Computed values

Task: estimate the rev-vdW-DF2 result for a single Ru_Si substitution in the top atomic plane of the Si-terminated (021) surface of C49-TiSi2 (a < c < b, Ru relaxes away from the substitutional site) (remark: the real surface would probably be partly covered by its own adatoms).
Answer: signed vertical distance of Ru above the clean slab's top atoms 0.07 Å, Δr(Ru) relative to the lattice site 0.86 Å, shortest Ru–Ti distance 2.43 Å, shortest Ru–Si distance 2.45 Å, Ru Bader charge -0.75 e and maximum host-atom displacement Δr_max 0.19 Å